SCAN run on KLiNb2O6 [R3m], +1.6% biaxial strain in the (0001) plane, other dimensions held finished: CBM effective mass = 1.81 m₀
r2SCAN run on CuNbO3 (copper niobium oxide) [R3c] finished: CBM effective mass = 0.73 m₀
WC run on Sc2BiSbSe4Te2, nanosheet, in-plane ε_xx = ε_yy = +1% finished: CBM effective mass = 0.17 m₀
PBE run on ordered PbHf0.5Ti0.5O3 [P4/mmm] finished: CBM effective mass = 0.28 m₀